crystal & space group & system & method & remark & local spin population from Voronoi analysis [electrons] \\
\hline
monoclinic HfO2 & P21/c & Os on Hf's site, charge +1, spin 3/2, about C1 symmetry, nucleus: Hf with 7 O at 2.03 to 2.33 Å, 3.37 Å from the atom with the most spin & r2SCAN on HSE06 geometries & - & 0.007 \\
4H-CSi & - & Au$_\text{Si}$, 4H polytype, charge -2, spin 1/2, on the hexagonal site of Si, about Cs symmetry, nucleus: Si with 4 C at 1.84 to 1.90 Å, 3.07 Å from the atom with the most spin, mean of 2 alike & DD-PBE0 on HSE06 geometries & - & 0.021 \\
diamond cubic Si & Fd-3m & Bi on Si's site next to Zn on Si's site, charge 0, spin 1/2, about Cs symmetry, nucleus: Si with 4 Si at 2.36 Å, 3.75 Å from the atom with the most spin, mean of 2 alike & r2SCAN on HSE06 geometries & probably depends on the cell's size & 0.026 \\